| crystal | symmetry | method | remark | result |
|---|---|---|---|---|
| AgInSeTe | #9 | r2SCAN meta-GGA | - | hole effective mass (harmonic mean over directions) 0.152 mₑ; max. Γ phonon freq. (computed cell) 198.7 cm^-1 |
| CdGe2MgP4 | #82 | GGA-PBEsol | - | hole effective mass (harmonic mean over directions) 0.247 mₑ; G_H 33.44 GPa; Hill-averaged Young's modulus 86.72 GPa; C11 106.4 GPa; C12 54.68 GPa |
| LaO6Sr2Ta | #12 | GGA-PBEsol | - | hole effective mass (harmonic mean over directions) 3.240 mₑ; G_H 47.93 GPa; Hill-averaged Young's modulus 128.4 GPa; Voigt-Reuss-Hill Poisson ratio ν_VRH 0.339; longitudinal acoustic velocity (polycrystalline average) 5.474 km s⁻¹ |
| Cd4MgSe4Te | Imm2 | DFT-LDA | - | hole effective mass (harmonic mean over directions) 0.182 mₑ |
| GeO8Sc4 | #12 | DFT-LDA | doubtful | hole effective mass (harmonic mean over directions) 6.551 mₑ |
| ZrTi3N4O2 | Cm | r2SCAN meta-GGA | - | hole effective mass (harmonic mean over directions) 0.364 mₑ; max. Γ phonon freq. (computed cell) 709.6 cm^-1 |
| InPS3 | Cmc21 | rVV10 | - | hole effective mass (harmonic mean over directions) 0.692 mₑ |
| AlGa2PSb2 | #119 | GGA-PBEsol | - | hole effective mass (harmonic mean over directions) 0.113 mₑ |
| GeMgN2 | #160 | HSE06 hybrid DFT | doubtful | hole effective mass (harmonic mean over directions) 0.714 mₑ |
| BaSe2 | #139 | AM05 | doubtful: it relaxed to a cell whose proportions differ from the given one's by over 8% | hole effective mass (harmonic mean over directions) 0.764 mₑ |
| BaHfO9Sn2Sr2 | #156 | r2SCAN meta-GGA | doubtful | hole effective mass (harmonic mean over directions) 1.171 mₑ |
| Al4AsSb3 | #25 | HSE06 hybrid DFT | doubtful | hole effective mass (harmonic mean over directions) 0.223 mₑ |